We ran r2SCAN+rVV10 on a wurtzite-phase Ga0.67Sc0.33N (0001) layer between two grounded Al-terminated RhAl (001) contacts (8 cation planes thick, ordered alloy with zigzag chains of the rarer cation, CsCl-type RhAl strained to fit the film, abrupt single-domain model, planes numbered from the interface P points away from) (remark: not checked against measurements) and found that its out-of-plane polar cation–anion displacement in cation layer 1 is 0.64 Å, its out-of-plane polar cation–anion displacement in cation layer 2 is 0.62 Å, its out-of-plane polar cation–anion displacement in cation layer 3 is 0.61 Å, its out-of-plane polar cation–anion displacement in cation layer 4 is 0.61 Å, its out-of-plane polar cation–anion displacement in cation layer 5 is 0.61 Å and its out-of-plane polar cation–anion displacement in cation layer 6 is 0.61 Å.

When a single Mg atom adsorbed on Si(111) with a monolayer of Cl (one atop each top-layer Si atom) is calculated with r2SCAN+rVV10 (remark: this method missed its lab check on barriers; the adatom is metastable, as it's lower once it enters or rearranges the surface), the adatom migration barrier for hopping in the most favourable direction is 0.321 eV.

We ran ωB97M-V//ωB97X-D3(BJ) on the gas-phase dissociative ionization e⁻ + MoCl5(OSiMe3) → MoCl5 + OSiMe3⁺ (rearranged) + 2 e⁻ (remark: not checked against measurements) and found that its Eth (thermochemical, 0 K) is 8.26 eV.

When the recoil ejection of N from the surface of AlN(10-10):F,H (F on each top Al, H on each top N) (PKA: N with 4 N–Al bonds to the surface, depth from topmost atom: 2.47 Å, direction: outward normal, cell: 0.93 nm², temperature: 0 K) is calculated with DFT (r2SCAN) (remark: on a coarse k-mesh that may miss the band edges), the calculated slab band gap before the recoil is 5.30 eV.

We ran DFT-PBEsol on the band of the N-H stretch of hydrogen-bonded NH bonded to Ga and Hf (one mode per cell) at the reacting site after the step N-H* + HfCl4 → N-HfCl3* + HCl on (10-10) face of GaN whose topmost Ga atoms each carry one NH2 and whose topmost N atoms each carry one H (1.0 nm² supercell) (remark: the product may have lower forms) and found that its mean internuclear distance r of the bonds taking part in the stretch is 1.046 Å.

We ran r2SCAN+rVV10//rev-vdW-DF2 on the fragmentation of surface-bound CH3CNCH2 into CH3CN and CH2 adsorbates on NiSi(010) (Ni and Si in the terminating layer, unit cell edges b < a < c) (remark: not checked against measurements) and found that its reaction energy at infinite separation of the adsorbed species is -0.59 eV.

We ran DFT (r2SCAN) on an O atom (bonded to 2 Ga and 1 Zn; 3.38 Å from the defect) at interstitial H (charge -1; as H on metal; nearest metals Zn at 1.6 Å, Zn at 1.8 Å, Ga at 3.1 Å, Ga at 3.1 Å and Zn at 3.3 Å) in a-Ga-Zn-O (cation ratio Ga:Zn = 1:1) (remark: not checked against measurements; a learned potential made the glass; usually not the lowest form at this charge; without the cell's charged background, about 0.2 eV higher per unit of positive charge; with the core hole its sign may differ) and found that its initial-state ΔBE(O 1s) vs. the O mean in the defect-free film is 0.12 eV and its change in the atom's initial-state O 1s binding energy on introducing the defect is -0.08 eV.

We ran rev-vdW-DF2//r2SCAN+rVV10 on the etch step (*O)3SiF + CH3F(g) → (*O)2SiF2 + *OCH3 (CH3F breaking the Si-O back bond) on SiO2 (amorphous, F coverage 4.1 nm⁻²) (site: Si, initial bonds: F 1.56 Å, O 1.61 Å, O 1.62 Å, O 1.64 Å, bond broken: 1.61 Å, cell area: 1.45 nm²) (remark: not checked against measurements; one patch of a glass that a learned potential made; one site of one small amorphous model; other bonds change too; the surface is metastable, as it has a lower form) and found that its E_rxn (product minus isolated reactants) is 0.67 eV.

When gaseous SiFI3 (name: fluorotriiodosilane) is calculated with binary-encounter-Bethe (BEB) theory on Hartree-Fock orbitals with an ωB97M-V threshold (remark: this method missed its lab check), the maximum total electron-impact ionization cross section is 17.9 Å².

We ran r2SCAN on HSE06 geometries on Al on Hf's site next to In on Hf's site in monoclinic HfO2 [P21/c] (charge -1, spin 1/2, about C1 symmetry, nucleus: O with 3 Hf at 2.10 to 2.14 Å and 1 O at 2.15 Å, 2.15 Å from the atom with the most spin) (remark: this charge is never the stable one; in a test radical the isotropic part was over 25% off the all-electron value) and found that its ¹⁷O isotropic hyperfine coupling constant is -86.0 MHz and its anisotropic ¹⁷O hyperfine coupling constant b (A∥ = a + 2b) is -62.1 MHz.

When NH2 adsorbed on Ge(100)-(2×1) with one SH and one H per dimer, all SH on the same side of the row (coverage 0.78 per nm², reacted: NH3 (with H from the surface, on Ge)) is calculated with r2SCAN+rVV10 (remark: not checked against measurements; electrons probably enter the slab's conduction band, so it's sensitive to the cell and method; other products may be lower), the reactive chemisorption energy, gas-phase reference (negative = exothermic) is -2.12 eV.

We ran LC-ωPBE-D3(BJ)/SMD//B3LYP-D4 with no outer waters on the aqueous conversion of [Ce(C4H4O6)(OH)(H2O)4]⁺ (dodecahedral, singlet, ligand bound by 1 alcohol OH and 2 carboxyl O, protonated at alcohol O and coordinated alcohol O) to [Ce(C4H4O6)(OH)(H2O)5]⁺ (dodecahedral, singlet, ligand bound by 1 alcohol O and 1 carboxyl O, protonated at alcohol O and carboxyl O) (balanced by liquid water; ligand, in any protonation state: L-tartrate) (remark: not checked against measurements) and found that its standard free energy change ΔG° at 25 °C is 14.3 kJ/mol.

We ran r2SCAN-D4/SMD//B3LYP-D4 on the aqueous cleavage of the Si-O bond of Si(CH3)2(OH)-OSiH3 (a cluster model of a low-k organosilicate) by F⁻ with NH4⁺ (3 further explicit waters, etchant at 1 mol/L, its parts already together, associative path) (remark: this method missed its lab check) and found that its Gibbs free energy of association of the separated reactants into the reactant complex at 25 °C is 16.0 kJ/mol, its activation free energy from the separated reactants to the first transition state (Si–F bond formation) at 25 °C is 63.2 kJ/mol, its Gibbs free energy of the intermediate (adduct) relative to the separated reactants at 25 °C is 56.0 kJ/mol, its relative free energy of TS2 at 25 °C (Si-O cleavage, separated reactants taken as zero) is 71.8 kJ/mol and its Gibbs energy ΔG of the post-reactive complex relative to the reactants at infinite separation (25 °C) is 25.0 kJ/mol.

We ran a mean-field microkinetic model on RPBE//rev-vdW-DF2 (worse than guessing on published processes) on thermal MoSi2 ALD on the Si termination of hexagonal MoSi2(10-11) with MoBr4 in the first half-cycle and SiH2I2 in the second (doses: 10 Pa for 2 s then 100 Pa for 10 s, with 5 s purges) (remark: this model missed its lab check; growth from the precursor alone may be false; some by-products' volatility is assumed; saturation is unsure, as dense layers rebuild the surface; no growth of MoSi2; that may be false, as this functional puts deposition too far uphill; not yet steady) and found that its net Mo GPC at 200 °C is 0.00 atoms/nm² and its net Si GPC at 200 °C is 0.00 atoms/nm².

When the band of the wag of CH2 bonded to C and Ru (2 modes per cell) at the reacting site after the step Ru(dmbd)(CO)3 → Ru(dmbd)(CO)2* + CO* (dmbd = 2,3-dimethylbutadiene) on clean Al(111) (1.1 nm² supercell) is calculated with r2SCAN+rVV10 (remark: not checked against measurements; the product may have lower forms), the infrared band strength per cell for out-of-plane polarisation is 0.7 km/mol.

When the reaction O-H* + SnCl4 → O-SnCl3* + HCl (first ligand exchange) on hydroxylated α-Al2O3(0001), with 15.3 bridging OH per nm² (1.37 nm² cell) is calculated with rev-vdW-DF2//r2SCAN+rVV10 (remark: not checked against measurements), the adsorption energy E_ads of the reactant (negative = exothermic) is -1.27 eV, the reaction energy with reactants and products at infinite separation is -0.46 eV, the reaction energy from separated reactants to separated products at the most favorable site found is -0.95 eV, the ΔE (separated reactants → adsorbed products, before desorption) is -0.89 eV and the ΔE for desorption of the volatile product is 0.43 eV.